{"compound": "rutile titanium dioxide", "space_group": "P42/mnm", "system": "V_{O} defect, charge 0, spin 1, about C1 symmetry, nucleus: Ti with 6 O at 2.00 to 2.03 Å, with the most spin", "method": "DD-PBE0 on HSE06 geometries", "remark": "hardly checked against measurements for such a metal; much of the isotropic part may be the PAW potential's error; the orbital term is left out, and may be large", "isotropic part of the ⁴⁷Ti hyperfine tensor [MHz]": 11.0}
{"compound": "HZO", "space_group": "Pc", "system": "Ti_{Hf} defect, polar orthorhombic phase, Hf and Zr in alternate (001) planes, charge +2, spin 1, about C1 symmetry, nucleus: Ti with 7 O at 1.90 to 2.21 Å, part of the defect, 2.21 Å from the atom with the most spin", "method": "HSE06 hybrid DFT", "remark": "transition-metal guests' couplings missed their lab check; a lower, rearranged state exists; much of the isotropic part may be the PAW potential's error; the orbital term is left out, and may be large", "isotropic part of the ⁴⁷Ti hyperfine tensor [MHz]": 3.49}
{"compound": "β-silicon nitride", "space_group": "P63/m", "system": "nearest-neighbor Ti_{Si}–V_{N} pair, charge -3, spin 1, on the N site with 3 Si at a mean 1.74 Å, about Cs symmetry, nucleus: Ti with 3 N at 2.02 to 2.11 Å and 2 Si at 2.48 Å, part of the defect and with the most spin", "method": "PBEsol on HSE06 geometries", "remark": "transition-metal guests' couplings missed their lab check; the ground state is unsure; much of the isotropic part may be the PAW potential's error; the orbital term is left out, and may be large", "isotropic part of the ⁴⁷Ti hyperfine tensor [MHz]": 9.39}
{"compound": "4H-silicon carbide", "space_group": "P63mc", "system": "nearest-neighbor Ti_{Si}–V_{Si} pair, 4H polytype, charge -3, spin 1/2, on the hexagonal site of Si and the quasi-cubic site of Si, about C1 symmetry, nucleus: Ti with 4 C at 1.85 to 2.19 Å, part of the defect, 4.32 Å from the atom with the most spin", "method": "PBEsol on HSE06 geometries", "remark": "transition-metal guests' couplings missed their lab check", "isotropic part of the ⁴⁷Ti hyperfine tensor [MHz]": 0.03, "A_dip(⁴⁷Ti) (A∥ = A_iso + 2A_dip) [MHz]": -0.17}